When RbScO2 (P63/mmc) is calculated with r2SCAN, the r2SCAN work of adhesion to Ag(001) is 0.30 J/m2, the interfacial energy with Ag(001) (r2SCAN) is 1.33 J/m2 and the r2SCAN wetting ratio with Ag(001) is 0.15.